DFT results

Calculations on the (101) surface of Mg2GeSe4 [I-42m] (10.5 Å film) with TASK yield an ionisation energy of 6.5 eV.

With r2SCAN, we obtain for the (100) surface of In5As4Sb [Imm2] (8.7 Å film) an ionisation energy of 5.1 eV.

Calculations on an In4GaAs5(11-20) slab [R3m] (thickness t = 4.2 Å) with r2SCAN yield an ionisation energy of 5.4 eV.

With HISS+SOC, we obtain for a Cs2RbAsF6(1 1 0) slab [Fm-3m] (thickness t = 6.6 Å) an ionisation energy of 6.6 eV.